DFT results

formula; space group; method; remark; energy difference ΔE with respect to the C222 ordered configuration [meV per atom]
Ca2Al3Ga5; Amm2; HSE06 hybrid DFT; doubtful: it includes the strain energy of another functional's geometry; 58.11